First-principles data

With DD-r2SCANH, we obtain for a lithium atom occupying a copper lattice site in 2H-CuAlO2 (1 in 8) a calculated width of the largest electronic gap close to EF of 3.958 eV and a calculated energy separation between the highest filled and lowest empty states of 3.958 eV.

With r2SCAN meta-GGA, we obtain for a chlorine atom occupying a sulfur lattice site (next to 3 Ba, 1 Ca and 2 Sr) in monoclinic Ba2SrCaS4 (P2/m, no. 10) (1 in 16) a unit-cell edge length a of 7.513 angstrom, a unit-cell edge length b of 4.327 angstrom, a cell parameter along the c axis of 7.559 angstrom, an average distance from the impurity site to the 6 nearest atoms of 3.172 angstrom and a lattice volume change on a per-atom basis of -0.430 %.